Calculated properties

When the [Ce(H2NSO3)(H2O)8]2+ cation in aqueous media (tricapped trigonal prismatic, doublet, ligand bound by 1 sulfuryl O; ligand, in any protonation state: sulfamate) is calculated with B3LYP-D4/C-PCM with no outer waters, the O–H bond length for the most positively charged H is 0.970 Å, the zero-point vibrational energy (ZPVE) is 612.0 kJ mol⁻¹ and the Ce coordination number is 9.
We ran B3LYP-D4/C-PCM with no outer waters on aqueous [Co(C6H5N3)2(H2O)4]²⁺ (octahedral, quartet, ligand bound by 2 ring N, protonated at ring N ×2; ligand, in any protonation state: benzotriazole) and found that its O–H bond length for the most positively charged H is 0.971 Å, its zero-point vibrational energy (ZPVE) is 826.2 kJ mol⁻¹ and its Co coordination number is 6.
When aqueous [Au(C5H7O2)(OH)]⁻ (linear, singlet, ligand bound by 1 C; ligand, in any protonation state: acetylacetonate) is calculated with B3LYP-D4/C-PCM with no outer waters, the O–H bond length for the most positively charged H is 0.969 Å, the zero-point vibrational energy (ZPVE) is 321.4 kJ mol⁻¹ and the Au coordination number is 2.
We ran B3LYP-D4/C-PCM with no outer waters on [La(C6H4O2)(OH)(H2O)4] in aqueous solution (distorted pentagonal bipyramidal, singlet, ligand bound by 2 phenolic O; ligand, in any protonation state: catecholate) and found that its O–H bond length for the most positively charged H is 0.971 Å, its zero-point vibrational energy (ZPVE) is 499.7 kJ mol⁻¹ and its La coordination number is 7.
When [Mg(C4H5O6)(H2O)5]⁺(aq) (octahedral, singlet, ligand bound by 1 carboxyl O, protonated at alcohol O ×2 and carboxyl O; ligand, in any protonation state: L-tartrate) is calculated with B3LYP-D4/C-PCM with no outer waters, the O–H bond length for the most positively charged H is 0.977 Å, the zero-point vibrational energy (ZPVE) is 594.8 kJ mol⁻¹ and the Mg coordination number is 6.